Simulation summary

compound & symmetry & case & method & remark & result \\
\hline
clean (100) surface of silicon with p(2×2) ordering of buckled dimers & - & C atom (bonded to 3 H and Si; one of 6 alike) of intact adsorbed SiMe3(NHSiMe3), adsorbate coverage of 0.85 per nm² & PBEsol ΔSCF on r2SCAN+rVV10 geometries & not checked against measurements; at best metastable, as a reacted form is lower & core-level C 1s binding-energy shift (relative to C bonded to 3 H and Si in gaseous SiMe3(NHSiMe3)) -0.32 eV \\
Re & #194 & isolated [10-10] wire in vacuum, 0.48 nm in diameter,, 6 atoms per unit cell & r2SCAN meta-GGA & magnetic here, unlike the bulk, perhaps spuriously & mean change in bond length on relaxing from the ideal cut -6.7 %; largest distance between nuclei across the wire 3.0 Å \\
monoclinic HfO$_{2}$ & - & calcium-for-hafnium substitution next to lithium in an interstitial position, charge -1, atom: O with 2 Hf at 1.99 to 2.07 Å, 1 Li at 2.04 Å and 1 Ca at 2.26 Å, 2.0 Å from the defect & r2SCAN meta-GGA & - & Bader charge of O (ground state) -1.32 e; change in the Bader charge of O (from the perfect crystal) -0.03 e \\
amorphous InGaZnO$_{4}$ with a surface OH density of 6.9 nm⁻² & - & band of the symmetric Zr-O stretch of OH bonded to In and Zr (one mode per cell) at the reacting site after the step O-ZrCl3* + H2O → O-ZrCl2(OH)* + HCl (earlier: ZrCl4 binds at O-H and loses Cl as HCl), 1.2 nm² surface cell & DFT (PBEsol) & not checked against measurements; one small patch, and a learned potential made the glass; other bonds also changed, which the equation doesn't show; the product may have lower forms; less sure, as it couples to atoms that were held; rough, from few k-points & infrared intensity (per cell, summed over both in-plane directions) 220 km/mol \\